First-principles data

When CaTe2 (space group Pa-3) is calculated with mBJ, the theoretical maximum bandgap in the neighbourhood of the Fermi energy is 2.209 eV and the theoretical highest occupied to lowest unoccupied eigenvalue gap is 2.209 eV.